Computed values

Compound	Case	Theory	Remark	Result
zb-Al0.67Sc0.33N supercell with Ca substituted at 6.25% of the cation positions and 2.08% of the N positions emptied to compensate	stress-free, one quasi-random Al29Sc16Ca3N47 cell	r2SCAN+rVV10	-	Q_Bader(Al), mean 2.47 e; Q_Bader(Sc), mean 1.86 e; Q_Bader(Ca), mean 1.42 e; Q_Bader(N), mean -2.25 e
tetragonal (P42/nmc) HfO2:Al with Al at a cation-site fraction of 6.25% and compensating V_O at an O-site fraction of 1.56%	clamped to the polar phase's (001) plane at -3% biaxial strain, in its own lowest orientation, one quasi-random Hf30Al2O63 cell	r2SCAN+rVV10	the tetragonal cell is distorted, and is tetragonal only on average	Q_Bader(Al), mean 2.58 e; Q_Bader(Hf), mean 2.72 e; Q_Bader(O), mean -1.38 e